Calculated properties

crystal & case & functional & remark & segregation energy from the film's middle (negative if favorable) [eV per Sr] \\
\hline
unsupported (100) nanosheet comprising 6 cationic layers of orthorhombic Pca21-ZrO$_{2}$ & Sr-doped in the second cation plane, 1 Zr replaced and 1 O removed per 1×2 cell of 51 Å², no adsorbates, polar axis c & LDA on r2SCAN+rVV10 geometries & the same calculation in r2SCAN+rVV10 missed its lab check; includes a move of the O vacancy to the surface; the doped film is only metastable with the dopants in the middle & -0.830 \\
a free-standing (001) film of 6 cation layers cut from polar orthorhombic (Pca21) Hf0.5Zr0.5O2 & polar axis c, Hf and Zr in alternate planes, 1×2 cell, with 2 × (OH⁻ added on the positive face and H⁺ added on the negative face), doped with 1 Sr for Hf and 1 O vacancy per 53 Å² cell, dopants in the outermost cation layer at the polarization's negative face & r2SCAN+rVV10 & this method missed its lab check; the doped film is only metastable with the dopants in the middle & -1.644 \\